First-principles data

With LAK, we obtain for a Pb_{Sb} center in CoZnSb (F-43m) (site fraction 1/8) an average DOS within approximately ±0.4 eV of the Fermi level of 0.713 states/eV per atom.
With r2SCAN, we obtain for Zr substituting for Pd in PdAl (P213) (1 in 16) an average DOS within approximately ±0.4 eV of the Fermi level of 0.256 states/eV per atom.
Calculations on VCu (Pmma) with PBEsol yield an average DOS within approximately ±0.4 eV of the Fermi level of 0.855 states/eV per atom.
With LDA, we obtain for RuPt2Ni2Al5 (P4mm) an average DOS within approximately ±0.4 eV of the Fermi level of 0.390 states/eV per atom.
With OFR2, we obtain for a Ni_{Al} center in Cr3Si-type Nb3Al (site fraction 1/8) an average DOS within approximately ±0.4 eV of the Fermi level of 1.227 states/eV per atom.
Calculations on a S_{O} center in Ca4PtBiO (I4mm) (site fraction 1/5) with optB88-vdW yield an average DOS within approximately ±0.4 eV of the Fermi level of 0.334 states/eV per atom.
With HSE06, we obtain for a Hg_{Zn} center (site 1 of 4) in IrCuZn6 (Pmm2) (site fraction 1/24) an average DOS within approximately ±0.4 eV of the Fermi level of 0.241 states/eV per atom.
With PBEsol, we obtain for Al substituting for Fe (next to 8 Fe) in Fe9PtNi2 (P4/mmm) (1 in 18) an average DOS within approximately ±0.4 eV of the Fermi level of 1.305 states/eV per atom, a spin polarization P close to the Fermi level of -3.98 % and a highest spin magnetic moment among all atomic sites of 2.581 μ_B.
Calculations on Sc6ON4 (C2/m) with HSE06 yield an average DOS within approximately ±0.4 eV of the Fermi level of 0.228 states/eV per atom and an enthalpy of mixing ΔH_mix from the C2/m end members Sc6N5 and Sc6O5 of -40.62 meV atom⁻¹.
With GFN1-xTB (tight binding), we obtain for a neutral Se vacancy (site 2 of 7) in TaW3SSe7 (Pm) (24-atom cell) an average DOS within approximately ±0.4 eV of the Fermi level of 0.154 states/eV per atom.
Calculations on L12 TiAl3 (Pm-3m) with MS-PBEl yield an average DOS within approximately ±0.4 eV of the Fermi level of 0.523 states/eV per atom.
With PBEsol, we obtain for Cu3AsSe4 (Pmm2) an average DOS within approximately ±0.4 eV of the Fermi level of 0.524 states/eV per atom.
Calculations on SrMgAu5 (I-4m2) with OFR2 yield an average DOS within approximately ±0.4 eV of the Fermi level of 0.332 states/eV per atom.
With mBEEF, we obtain for Sr4MgIn3 (R-3m) an average DOS within approximately ±0.4 eV of the Fermi level of 0.596 states/eV per atom.
Calculations on a Zn_{Mn} center in MnAu2 (Pnma) (site fraction 1/8) with HISS yield an average DOS within approximately ±0.4 eV of the Fermi level of 0.263 states/eV per atom, a spin polarization P close to the Fermi level of -1.91 %, a total magnetic moment per cell of 4.522 μ_B and a highest spin magnetic moment among all atomic sites of 4.581 μ_B.
With HSE06, we obtain for a Pb_{Ag} center in Mg5RhAg (P4/mmm) (site fraction 1/4) an average DOS within approximately ±0.4 eV of the Fermi level of 0.335 states/eV per atom.
With N12, we obtain for BaCaMn2O5 (P4/mmm) (remark: not the ground state) an average DOS within approximately ±0.4 eV of the Fermi level of 0.355 states/eV per atom, a spin polarization P close to the Fermi level of 1.36 % and a highest spin magnetic moment among all atomic sites of 3.310 μ_B.
Calculations on a Zr_{Hf} center (9-fold site) in Hf3CuGa3 (C2/m) (site fraction 1/18) with HSE12s yield an average DOS within approximately ±0.4 eV of the Fermi level of 0.463 states/eV per atom.
With r2SCAN, we obtain for an Ag_{Mg} center (next to 2 Au, 4 Mg and 6 Pt) in Mg6Pt5Au (P2/m) (site fraction 1/12) an average DOS within approximately ±0.4 eV of the Fermi level of 0.219 states/eV per atom.
With r2SCAN+D3(BJ), we obtain for a V_{La}^{0} center in LaYP2 (R-3m) (periodic cell with 28 atoms) an average DOS within approximately ±0.4 eV of the Fermi level of 0.420 states/eV per atom.
With r2SCAN, we obtain for a Zn_{Ag} center in Ti3Ag2 (I4/mmm) (site fraction 1/18) (remark: doubtful: the cells may differ in a second way, such as a distortion that only some of them made, so their differences needn't come from the stated change) an average DOS within approximately ±0.4 eV of the Fermi level of 0.998 states/eV per atom.
Calculations on Cr5MnSi2 (P-4m2) with rSCAN yield an average DOS within approximately ±0.4 eV of the Fermi level of 0.733 states/eV per atom.
Calculations on a neutral Si vacancy in TaWSi (Pnma) (24-atom cell) with r2SCAN+SOC yield an average DOS within approximately ±0.4 eV of the Fermi level of 0.509 states/eV per atom.
Calculations on ordered HfTaSe3.5Te0.5 (Pm) with r2SCAN+rVV10 yield an average DOS within approximately ±0.4 eV of the Fermi level of 0.360 states/eV per atom.
With LDA, we obtain for a V_{Pd}^{0} center (site 4 of 5) in ScPd14Ag (P4/mmm) (periodic cell with 32 atoms) an average DOS within approximately ±0.4 eV of the Fermi level of 1.245 states/eV per atom.
Calculations on Pd5Au2Zn2 (C2/m) with r2SCAN yield an average DOS within approximately ±0.4 eV of the Fermi level of 0.461 states/eV per atom.
Calculations on CaMgAg4Au (I-4m2) with LDA yield an average DOS within approximately ±0.4 eV of the Fermi level of 0.381 states/eV per atom.
Calculations on a V_{Ca}^{0} center in CaTi2Ir3 (P4/mmm) (periodic cell with 54 atoms) with rMS-RPBEl yield an average DOS within approximately ±0.4 eV of the Fermi level of 0.499 states/eV per atom.
Calculations on Au6Cu5 (Immm) with PBEsol yield an average DOS within approximately ±0.4 eV of the Fermi level of 0.282 states/eV per atom.
Calculations on Co substituting for Al in Nb4AlC3 (P63/mmc) (16.7% Co) with r2SCAN yield an average DOS within approximately ±0.4 eV of the Fermi level of 0.291 states/eV per atom, a spin polarization P close to the Fermi level of -16.13 %, a total magnetic moment per cell of 2.076 μ_B and a highest spin magnetic moment among all atomic sites of 2.077 μ_B.
With N12-SX, we obtain for Ta substituting for V (9-fold site) in V3Al (P4/mmm) (16.7% Ta) an average DOS within approximately ±0.4 eV of the Fermi level of 0.516 states/eV per atom.
With MGGAC, we obtain for a H_{i}^{0} center in MgHf12Al3 (P4/mmm) (periodic cell with 32 atoms) an average DOS within approximately ±0.4 eV of the Fermi level of 0.746 states/eV per atom.